Computed values

Q: What does r2SCAN on r2SCAN+rVV10 geometries give for a surface Ta atom (bonded to H and 5 N; 0.5 Å below the adsorbate-free surface's top heavy atom) beside adsorbed atomic H on distorted form of the adsorbate-free c-TaN(100) surface (coverage 0.65 × 10¹⁴ cm⁻²) (remark: the thin slab distorts; the surface is metastable, as it has a lower form)?
A: The Bader charge of Ta (ground state) is 1.93 e and the Bader charge of Ta (with the core hole, counting its charge) is 1.39 e.

Q: What does r2SCAN give for an Y substitutional on Hf adjacent to a Ta substitutional on Hf in monoclinic hafnium(IV) oxide (charge 0, atom: Ta with 7 O at 1.91 to 2.21 Å, part of the defect)?
A: The Bader charge of Ta (ground state) is 2.93 e.

Q: What does r2SCAN on r2SCAN+rVV10 geometries give for a Ta atom (in C8H24N4Ta; bonded to 4 N, and to O of the surface) of the adsorbed product of the step O-H* + Ta(NMe2)5 → O-Ta(NMe2)4* + HNMe2 on hydroxylated (001) face of anatase-phase TiO2 bearing 4.7 terminal OH groups per square nanometer (coverage 0.78 × 10¹⁴ cm⁻²) (remark: the real surface's full reconstruction is left out; the product may have lower forms)?
A: The Bader charge of Ta (ground state) is 2.56 e, the Bader charge of Ta (with the core hole, counting its charge) is 2.30 e and the adsorbate's gain of Bader electrons with the core hole (which overstates the charge transfer) is 0.21.